Calculations on Al substituting for Ni at the Σ9 (221)[1-10] symmetric tilt grain boundary in CsCl-type NiAl (one antisite atom per 0.74 nm²) with PBEsol (remark: not checked against measurements; the cut leaves faces that lie above the crystal's plain ones) yield a ΔW$_{sep}$ per antisite atom (Rice-Wang, negative for embrittlement), antisite atom in its lowest-energy site on either fracture surface of -0.98 eV.